Simulation summary

When Pu2C3-type La2C3 is calculated with r²SCAN, the density is 6.05 g/cc, the energy relative to competing phases is 14 meV per atom, the cohesion energy is 6.44 eV per atom and the DOS at the Fermi level is 0.46 per eV per atom. Measurements on it find a density of 6.07 g/cm³ (Pu2C3 type, X-ray). We ran r²SCAN on cubic Ce3Ni3Sb4 (I-43d, No. 220) and found that its density is 8.40 g/cc, its energy relative to competing phases is -29 meV per atom and its cohesion energy is 4.55 eV per atom. When OsC2O2I2 (Pbca) is calculated with r²SCAN+rVV10, the density is 4.98 g/cc and the cohesion energy is 5.21 eV per atom. When tetragonal Sc2BiSb (P4/mmm, No. 123) is calculated with r²SCAN, the density is 6.64 g/cc, the energy relative to competing phases is 14 meV per atom, the cohesion energy is 4.20 eV per atom and the DOS at the Fermi level is 0.16 per eV per atom. We ran r²SCAN on orthorhombic MoCoIr2 (Cmcm, No. 63) and found that its density is 16.43 g/cc, its energy relative to competing phases is 33 meV per atom, its cohesion energy is 6.39 eV per atom and its DOS at the Fermi level is 0.52 per eV per atom. We ran r²SCAN on tetragonal Pt4Cu3Sb (I4/mmm, No. 139) and found that its density is 15.64 g/cc, its energy relative to competing phases is 24 meV per atom, its cohesion energy is 4.83 eV per atom and its DOS at the Fermi level is 0.31 per eV per atom. When tetragonal Ba4AgMo5O20 (I41/a, No. 88) is calculated with r²SCAN+U, the density is 5.06 g/cc and the energy relative to competing phases is 40 meV per atom. When Sc2BiSe (R-3m) is calculated with r²SCAN, the density is 6.66 g/cc, the energy relative to competing phases is 53 meV per atom, the cohesion energy is 4.51 eV per atom and the DOS at the Fermi level is 0.52 per eV per atom. When monoclinic NaSiSe2 (P2/c, No. 13) is calculated with r²SCAN, the density is 3.38 g/cc, the energy relative to competing phases is 23 meV per atom and the cohesion energy is 3.55 eV per atom. When perovskite BaHfS3 is calculated with r²SCAN+rVV10, the density is 5.62 g/cc, the energy relative to competing phases is -27 meV per atom and the cohesion energy is 5.79 eV per atom. When Hg9Cd9Zn2Te4S16 (P2) is calculated with r²SCAN+rVV10, the density is 6.30 g/cc, the energy relative to competing phases is 37 meV per atom and the cohesion energy is 2.54 eV per atom. When Ca3GeS4 (Fmm2) is calculated with r²SCAN, the density is 2.90 g/cc and the cohesion energy is 4.63 eV per atom. When orthorhombic Ca5Si4B30 (Cmmm, No. 65) is calculated with r²SCAN, the density is 2.42 g/cc, the energy relative to competing phases is 38 meV per atom, the cohesion energy is 5.90 eV per atom and the DOS at the Fermi level is 0.03 per eV per atom. When Y2AlVO6 (P21/c) is calculated with r²SCAN, the density is 5.45 g/cc, the energy relative to competing phases is 10 meV per atom and the cohesion energy is 6.81 eV per atom. We ran r²SCAN on trigonal MgZn2N2 (P-3m1, No. 164) and found that its density is 5.60 g/cc, its energy relative to competing phases is 30 meV per atom and its cohesion energy is 3.17 eV per atom. We ran r²SCAN on orthorhombic Ir3In6Te (Fmm2, No. 42) and found that its density is 11.00 g/cc, its energy relative to competing phases is 6 meV per atom, its cohesion energy is 4.11 eV per atom and its DOS at the Fermi level is 0.31 per eV per atom. We ran r²SCAN on monoclinic MgNiPt4Zn4 (Pm, No. 6) and found that its density is 13.38 g/cc, its energy relative to competing phases is 29 meV per atom, its cohesion energy is 4.09 eV per atom and its DOS at the Fermi level is 0.24 per eV per atom. We ran r²SCAN on tetragonal ordered Sn0.25Ge0.75 (P-4m2, No. 115) and found that its density is 5.42 g/cc, its energy relative to competing phases is 48 meV per atom, its cohesion energy is 3.68 eV per atom and its DOS at the Fermi level is 0.02 per eV per atom. When Ti10Sn2C9 (R-3m) is calculated with r²SCAN, the density is 5.55 g/cc, the energy relative to competing phases is 30 meV per atom, the cohesion energy is 6.68 eV per atom and the DOS at the Fermi level is 0.26 per eV per atom. We ran r²SCAN+rVV10 on orthorhombic TiSnSeS2 (Pnma, No. 62) and found that its density is 4.59 g/cc, its energy relative to competing phases is 33 meV per atom and its cohesion energy is 4.50 eV per atom. When cubic ZrRe24Ga4 (I-43m, No. 217) is calculated with r²SCAN, the density is 18.24 g/cc, the energy relative to competing phases is 46 meV per atom, the cohesion energy is 6.87 eV per atom and the DOS at the Fermi level is 0.57 per eV per atom. When orthorhombic CuAl (Pmma, No. 51) is calculated with r²SCAN, the density is 5.80 g/cc, the energy relative to competing phases is 36 meV per atom, the cohesion energy is 3.95 eV per atom and the DOS at the Fermi level is 0.17 per eV per atom. Experimentally, CuAl (η, C2/m) has a density of 5.31 g/cm³. We ran r²SCAN on rhombohedral Ba2Mg14Pt8Cu21 (R-3m, No. 166) and found that its density is 7.97 g/cc, its energy relative to competing phases is 59 meV per atom, its cohesion energy is 3.79 eV per atom and its DOS at the Fermi level is 0.41 per eV per atom. When monoclinic CsVTeO5 (P21/c, No. 14) is calculated with r²SCAN+rVV10, the density is 4.60 g/cc, the energy relative to competing phases is 28 meV per atom and the cohesion energy is 4.82 eV per atom. We ran r²SCAN+rVV10 on monoclinic Na2Si7As6 (P21/m, No. 11) and found that its density is 3.35 g/cc, its energy relative to competing phases is 14 meV per atom and its cohesion energy is 3.85 eV per atom. When orthorhombic Tc2CoRu (Pmmn, No. 59) is calculated with r²SCAN, the density is 11.41 g/cc, the cohesion energy is 5.89 eV per atom and the DOS at the Fermi level is 0.576 per eV per atom. We ran r²SCAN on silver subfluoride (Ag2F) (P-3m1, No. 164) and found that its density is 8.76 g/cc, its energy relative to competing phases is -35 meV per atom, its cohesion energy is 3.04 eV per atom and its DOS at the Fermi level is 0.11 per eV per atom. When it is measured, the density is 8.57 g/cm³. When hexagonal ordered Zr0.5Ti0.5Te (P-6m2, No. 187) is calculated with r²SCAN+rVV10, the density is 7.27 g/cc, the energy relative to competing phases is 48 meV per atom, the cohesion energy is 4.88 eV per atom and the DOS at the Fermi level is 0.17 per eV per atom. We ran r²SCAN+U+rVV10 on MnCH3PO3·H2O (Pmn21) and found that its density is 2.31 g/cc. When tetragonal Ag2HgSiTe4 (P-42m, No. 111) is calculated with r²SCAN+rVV10, the density is 6.37 g/cc, the energy relative to competing phases is 50 meV per atom, the cohesion energy is 2.80 eV per atom and the DOS at the Fermi level is 0.02 per eV per atom. We ran r²SCAN on tetragonal Fe9Te8 (P4mm, No. 99) and found that its density is 6.18 g/cc, its energy relative to competing phases is 14 meV per atom, its cohesion energy is 3.65 eV per atom and its DOS at the Fermi level is 0.37 per eV per atom. When tetragonal BaSrCa4Ru8Si8 (P-42m, No. 111) is calculated with r²SCAN, the density is 5.61 g/cc, the energy relative to competing phases is 87 meV per atom, the cohesion energy is 5.19 eV per atom and the DOS at the Fermi level is 0.32 per eV per atom.